4H-silicon carbide [P6$_{3}$mc, #186], point defect O$_\text{C}$, energetically preferred configuration in each charge state
functional: DFT-HSE06
remark: not checked against measurements
change in formation energy at a hydrostatic volume change of -1.5% (charge +1, Fermi level at the valence band top): 26 meV
change in formation energy at a hydrostatic volume change of +1.5% (charge +1, Fermi level at the valence band top): -27 meV
change in formation energy at +2% biaxial strain in the (001) plane (charge +1, Fermi level at the valence band top): -90 meV
change in formation energy at -1% strain under uniaxial stress along [100] in the most favourable orientation (charge +1, Fermi level at the valence band top): 29 meV
change in formation energy at +1% strain under uniaxial stress along [100] in the most favourable orientation (charge +1, Fermi level at the valence band top): -35 meV

wurtzite AlN [P63mc], interstitial N, in its lowest form at each charge
functional: DFT-HSE06
remark: not checked against measurements
change in formation energy at a hydrostatic volume change of -1.5% (charge +1, Fermi level at the valence band top): 234 meV
change in formation energy at a hydrostatic volume change of +1.5% (charge +1, Fermi level at the valence band top): -227 meV
change in formation energy at -2% biaxial strain in the (001) plane (charge +1, Fermi level at the valence band top): 288 meV
change in formation energy at +2% biaxial strain in the (001) plane (charge +1, Fermi level at the valence band top): -295 meV
change in formation energy at -1% strain under uniaxial stress along [100] in the most favourable orientation (charge +1, Fermi level at the valence band top): 2 meV
change in formation energy at +1% strain under uniaxial stress along [100] in the most favourable orientation (charge +1, Fermi level at the valence band top): -73 meV

o-hafnium oxide [Pca2$_{1}$, #29], point defect O$_\text{i}$, energetically preferred configuration in each charge state
functional: DFT-HSE06
remark: not checked against measurements
change in formation energy at a hydrostatic volume change of -1.5% (charge 0): 140 meV
change in formation energy at a hydrostatic volume change of +1.5% (charge 0): -140 meV
change in formation energy at -2% biaxial strain in the (001) plane (charge 0): 87 meV
change in formation energy at +2% biaxial strain in the (001) plane (charge 0): -90 meV
change in formation energy at -1% strain under uniaxial stress along [100] (charge 0): 20 meV
change in formation energy at +1% strain under uniaxial stress along [100] (charge 0): -21 meV

monoclinic ZrO2 [P21/c], Te on O's site, in its lowest form at each charge
functional: DFT-HSE06
remark: not checked against measurements
change in formation energy at a hydrostatic volume change of -1.5% (charge +2, Fermi level at the valence band top): 347 meV
change in formation energy at a hydrostatic volume change of +1.5% (charge +2, Fermi level at the valence band top): -363 meV
change in formation energy at -2% biaxial strain in the (001) plane (charge +2, Fermi level at the valence band top): 521 meV
change in formation energy at +2% biaxial strain in the (001) plane (charge +2, Fermi level at the valence band top): -616 meV
change in formation energy at -1% strain under uniaxial stress along [100] (charge +2, Fermi level at the valence band top): 126 meV
change in formation energy at +1% strain under uniaxial stress along [100] (charge +2, Fermi level at the valence band top): -134 meV